DFT results

When gallium on the phosphorus site (Ga_P) in zinc-blende InP (in the q = +4 charge state) is calculated with r2SCAN, the Bader charge of In (mean over 3 atoms 2.8 Å from the defect's centre) is 0.76 e, the Bader charge of P (mean over 3 atoms 3.3 Å from the defect's centre) is -0.90 e, the Bader charge of In (one atom 4.1 Å from the defect's centre) is 0.78 e, the Bader charge of In (mean over 3 atoms 4.2 Å from the defect's centre) is 0.84 e and the Bader charge of P (mean over 5 atoms 4.4 Å from the defect's centre) is -0.80 e.